ferroelectric orthorhombic HfO2, nitrogen–nitrogen defect pair (N_O–N_O), global-minimum configuration found for each charge state by HSE06 (remark: the supercell may bias an open shell's anisotropy; not checked against measurements) -> minimum principal component of the elastic dipole tensor, charge state +1, Fermi level at the valence band maximum (positive for expansion) 1.8 eV, intermediate principal value of the elastic dipole tensor (positive = expansive) for charge state +1, Fermi level at the VBM 7.9 eV, largest principal value of the elastic dipole tensor in charge state +1 with the Fermi level at the VBM (positive for lattice expansion) 14.2 eV
(101)-oriented alpha-cristobalite SiO2 with 4.9 Q3 Si-OH surface sites per nm², band of the Si-O stretch of O bonded to Hf and Si (mixed with the Hf-O stretch of O bonded to Hf and Si; one mode per cell) at the reacting site before the step Hf-O-H* + InMe3 → Hf-O-InMe2* + CH4 (earlier: HfCl4 binds at O-H and loses Cl as HCl, then H2O replaces the grafted group's Cl with OH, releasing HCl (three times)), 1.6 nm² supercell by r2SCAN+rVV10 (remark: such values missed their lab check in r2SCAN+rVV10) -> harmonic frequency 1051 cm-1, harmonic wavenumber after deuteration (H → D) 1046 cm-1